DFT results

| formula | symmetry | system | theory | formation energy [eV] |
|---|---|---|---|---|
| TiS | P-6m2 | point defect Ti_S^0, 36-atom supercell, Ti-rich conditions | PET-OMat-S (machine-learned potential) | 2.65 |